First-principles data

formula; symmetry; system; method; remark; result
Na2CuF4(010) surface; P21/c, monoclinic; 13.8 Å slab; PBEsol; -; E_vac − E_VBM 5.29 eV
Co2FeAl; Fm-3m, cubic; neutral Co-on-Al antisite defect, 32 atoms/cell; PBEsol; -; "electronic density of states near the Fermi level (within about 0.4 eV) 0.544 states/eV per atom; net spin magnetization integrated over the cell 42.19 μ_B; highest spin moment of any atom 2.671 μ_B"
Mo2SeTe3; P3m1; -; HSE06@PBE; doubtful; "theoretical max. energy gap near EF 1.092 eV; theoretical energy gap between occupied and unoccupied states 1.092 eV"
ZrTi3N4; Cmmm, orthorhombic; neutral interstitial B, 32 atoms/cell; PBE; -; electronic density of states near the Fermi level (within about 0.4 eV) 0.377 states/eV per atom